zincblende indium monophosphide in No. 216, P-site vacancy (VP), charge +2, spin 1/2, about C3v symmetry, nucleus: P with 4 In at 2.51 to 2.59 Å, 5.05 Å from the atom with the most spin, mean of 3 alike by DD-PBE0 on HSE06 geometries (remark: this charge is never the stable one; the isotropic part lacks core polarization) → isotropic hfcc a(³¹P) 2.15 MHz, ³¹P anisotropic hyperfine coupling constant b (A∥ = a + 2b) 5.58 MHz
the reaction SiCl2N(C(CH3)(NCH(CH3)2))(CH(CH3)2)* → SiClN(C(CH3)(NCH(CH3)2))(CH(CH3)2)* + Cl* on Si-terminated CoSi2(111) by harmonic transition-state theory on rev-vdW-DF2 (remark: this method missed its lab check on barriers) → decadic logarithm of the forward rate coefficient in s⁻¹ at 200 °C 8.1, decadic logarithm of the forward rate coefficient in s⁻¹ at 300 °C 9.0, decadic logarithm of the forward rate coefficient in s⁻¹ at 400 °C 9.7, log₁₀(k_−1/s⁻¹), reverse step, per site with θ = 1 for each reacting adsorbate, T = 300 °C 8.3
surface-bound CH3NCH2 on aluminum-terminated Al3Ta(110) by detailed balance with unit sticking on RPBE//rev-vdW-DF2 (remark: the same calculation in rev-vdW-DF2 missed its lab check on binding energies) → log10(kd/s⁻¹) for desorption at 200 °C 11.6, log10(kd/s⁻¹) for desorption at 300 °C 12.7, log10(kd/s⁻¹) for desorption at 400 °C 13.4
dried amorphous SiO2, with strained, exposed Si and 1.4 free OH per nm², C atom (in C5H9O2; bonded to 4 C) of reacted tBuCOOH (split into C5H9O2 (on Si) and H (on O)), coverage 0.69 per nm² by r2SCAN ΔSCF on r2SCAN+rVV10 geometries (remark: not checked against measurements; one small patch, and a learned potential made the glass; the surface is metastable, as it has a lower form; other products may be lower) → core-level C 1s binding-energy shift (relative to C bonded to 4 C in gaseous tBuCOOH) 0.06 eV, initial-state part of the C 1s shift (relative to C bonded to 4 C in gaseous tBuCOOH) 0.69 eV, final-state (screening) part of the C 1s shift (relative to C bonded to 4 C in gaseous tBuCOOH) -0.63 eV
bond scission of adsorbed CH3C(CH2)NH2 that gives CH2C(CH2)NH2* and H* on copper (111) by RPBE//rev-vdW-DF2 (remark: not checked against measurements) → ΔE_rxn (species adsorbed separately) 0.77 eV
amorphous HfO2 with 6.7 OH/nm², reaction O-H* + SiPh(OMe)3 → O-SiPh(OMe)2* + MeOH (SiPh(OMe)3 = trimethoxy(phenyl)silane), A = 1.19 nm² per cell by rev-vdW-DF2//r2SCAN+rVV10 (remark: r2SCAN+rVV10 missed its lab check on barriers; one patch of a glass that a learned potential made; the saddle covers only part of the step) → ETS relative to the separated reactants -0.65 eV
(2×1)-reconstructed Si(100) surface with each dimer atom capped by one H, Sn atom (in Cl3Sn; bonded to 3 Cl, and to Si of the surface) of reacted SnCl4 (split into Cl3Sn (on Si) and Cl (on Si)), adsorption density 0.85 nm⁻² by r2SCAN ΔSCF on r2SCAN+rVV10 geometries (remark: its lab check passed, but had no case like this; its calibration, in a metal, may not carry over; other products may be lower) → Sn 3d5/2 core-level binding energy (CLBE, from the surface's pre-adsorption vacuum level, aligned to one measured peak) 491.60 eV
porous methylated silica glass (SiCOH) containing two CH3 groups per three Si (modeled by Si27C18O45H54), reaction Si-O + H2O → Si-OH + H-O of one molecule with one Si-O bond, for one 1.61 Å Si–O bond chosen for its low-energy transition state, attacked Si coordinated by 4 O, leaving O by 2 Si, Si–O–Si angle 133° by rev-vdW-DF2 on r2SCAN+rVV10 geometries (remark: barely checked against measurements; the glass is a bond-switching model; probably about 0.2 eV too low, to judge by coupled cluster on molecules) → TS energy (relative to the isolated molecule and bare glass) 0.94 eV, Ea (from the molecule's lowest state next to the bond) 1.32 eV
rutile TiO2 supercell (16 formula units) containing 1 oxygen vacancy and 2 Al substituting for Ti, lowest-energy configuration found, (101) film under -1% biaxial strain, space group P1, ideal rutile axes by DFT-PBEsol (remark: not checked against measurements; the rutile cell can't hold a distortion that may lower it; for one orientation of the dopants; the cell is polar, so this may be a frozen ferroelectric's response; undoped rutile TiO2 comes out much too soft; includes local shifts around the defects) → ionic polarization P_ion (nominal charges) 8.4 μC cm⁻²
Rh(111) surface, no adsorbates or surface termination groups, reaction Cl* + H* → HCl (ligand's removal by adsorbed hydrogen; following HCl → Cl* + H*), A = 0.99 nm² per surface cell by transition-state theory on rev-vdW-DF2//r2SCAN+rVV10 (remark: not checked against measurements; its electronic state is in doubt; r2SCAN+rVV10's magnetism here may be an artefact; the products lie above the transition state) → lg(k/s⁻¹) at 100 °C -6.0, lg(k/s⁻¹) at 200 °C -1.6, lg(k/s⁻¹) at 300 °C 1.3, lg(k/s⁻¹) at 400 °C 3.3
the aqueous half-reaction [Ru(C6H5N3)(H2O)5]³⁺ + e⁻ ⇌ [Ru(C6H5N3)(H2O)5]²⁺, ligand, in any protonation state: benzotriazole by r2SCAN-D4/SMD//B3LYP-D4 with no outer waters and a literature proton hydration energy (remark: the same calculation in ωB97M-V/SMD missed its lab check; the method's mean absolute error on like measurements is 0.26 V) → standard reduction potential vs. SHE 0.69 V
EtCp adlayer on Co/Si-terminated CoSi(100), in-plane cell area 1.56 nm² by optB88-vdW//rev-vdW-DF2 (remark: not checked against measurements) → average formation energy per adsorbate with respect to CH4 and H2 gases, 0.6 adsorbates/nm² 5.57 eV, average formation energy per adsorbate with respect to CH4 and H2 gases, 1.3 adsorbates/nm² 5.55 eV, average formation energy per adsorbate with respect to CH4 and H2 gases, 1.9 adsorbates/nm² 5.61 eV, average formation energy per adsorbate with respect to CH4 and H2 gases, 2.6 adsorbates/nm² 5.67 eV, average formation energy per adsorbate with respect to CH4 and H2 gases, 3.8 adsorbates/nm² 6.25 eV
one Re adatom on unsupported graphene with a double vacancy whose 4 dangling bonds are each capped by one H by HSE06+rVV10 on r2SCAN+rVV10 geometries (remark: not checked against measurements; a trap on the path costs more to leave; the highest hop lies on one face, not in the crossing; assumes that the spin changes freely; leaving the opening costs more) → out-of-plane migration barrier through the layer from the landing site 0.35 eV
B4Mg2Ru5 in No. 55, r2SCAN-optimized geometry with lattice parameters c < a < b by r2SCAN + Boltzmann transport with a constant mean free path (remark: this method missed its lab check; a component's sign depends on the scattering that is assumed; so anisotropic that a polycrystal's value can lie far from the mean) → 295 K ordinary Hall coeff. (low field, B along a, − for electrons, + for holes) 3.52 ×10⁻¹⁰ m³/C, normal Hall coefficient at 295 K (low field along b, negative for n-type conduction) 4.78 ×10⁻¹⁰ m³/C, low-field ordinary RH (295 K, H ∥ c) -1.11 ×10⁻¹⁰ m³/C, directionally averaged low-field Hall coefficient R0 at T = 295 K 2.39 ×10⁻¹⁰ m³/C
the gas-phase dissociation GaMe2(NHMe)⁻ → GaMe(NHMe)⁻ + CH3 by ωB97M-V//ωB97X-D3(BJ) (remark: not checked against measurements; the ion is at best metastable) → E_diss at 0 K 1.73 eV
dissociation of aqueous [Zr(OH)4(H2O)2] into H⁺ and [Zr(OH)5(H2O)]⁻ by PBE0-D3(BJ)/SMD//B3LYP-D4 with no outer waters and a literature proton hydration energy (remark: the same calculation in ωB97M-V/SMD missed its lab check; the method's mean absolute error on like measurements is 4.1 log units) → pK_a at 25 °C 12.0
decomposition of adsorbed Ru(acac)(CO) to adsorbed Ru(CO) and adsorbed acetylacetonate on the (10-11) surface of ruthenium, acac: acetylacetonate by r2SCAN+rVV10//rev-vdW-DF2 (remark: the same calculation in rev-vdW-DF2 missed its lab check; the barrier may be too low, as DFT didn't follow the whole path) → barrier height from the adsorbed reactant to the transition state 0.94 eV
gaseous SiMeBr, name: bromo(methyl)silicon by ωB97X-D3(BJ) → r(Si-C) 1.885 Å, r(Si-Br) 2.253 Å, θ_Br-Si-C 98 degrees
180° polarization domain wall on (11-20) in wurtzite-structure Al0.917Gd0.083N, armchair domain wall, single random-alloy snapshot (240 sites) by r2SCAN+rVV10 → lattice parameter a of a single domain 3.163 Å, lattice parameter c of a single domain 5.050 Å
loss of Cl⁻ from Ti(SiCl3)Cl3 on gas-phase electron attachment to leave neutral Ti(SiCl3)Cl2 by ωB97M-V//ωB97X-D3(BJ) (remark: not checked against measurements) → thermochemical threshold at 0 K -0.01 eV
Gd–Ti co-doped polar o-phase ZrO2 (Pca2_1) with Gd on 12.5% and Ti on 6.25% of cation sites, compensated by vacancies on 3.12% of O sites, σ = 0, single SQS configuration, Zr26Gd4Ti2O62 by r2SCAN+rVV10 (remark: not checked against measurements; the polar phase is strongly distorted) → a-axis lattice parameter 5.239 Å, b 5.117 Å, c lattice parameter 5.120 Å
B3 aluminium arsenide, C-for-As substitution (CAs) by hybrid DFT (HSE06) → minimum C–Al interatomic distance in charge state -1 2.04 Å, C displacement from the ideal lattice site, charge state -1 0.01 Å
indium gallium oxide (amorphous, 1 In per 1 Ga), In atom (bonded to 5 O; to 6 O without the defect; 2.38 Å from the defect) at an O vacancy holding one H (charge -1; as H on metal; the missing O was bonded to 2 In and 1 Ga; nearest metals Ga at 1.7 Å, In at 2.3 Å, In at 2.4 Å, Ga at 3.1 Å and In at 3.2 Å) by DFT (r2SCAN) (remark: not checked against measurements; a learned potential made the glass; metals trap two of the electrons, and in HSE06 such forms are almost never as stable as charge +1; without the cell's charged background, about 0.2 eV higher per unit of positive charge; with the core hole its sign may differ) → initial-state In 1s core-level binding energy shift relative to the In average in the defect-free film -0.01 eV, initial-state indium 1s core-electron binding energy minus that of the same atom without the defect 0.04 eV
TiO2 with a rutile-type crystal structure, (111) epitaxial film at a biaxial misfit strain of -1%, C2/m phase by r2SCAN+rVV10 (remark: not checked against measurements) → oxygen character of the valence-band-edge states 0.98, Ti-projected weight of the conduction band edge 0.97